K2NiF4-type Ba₂RuO₄ (I4/mmm), face: (0 0 1); the study of a magnetic slab (r2SCAN); rise of the most magnetic element's moment at the face 0.01 μB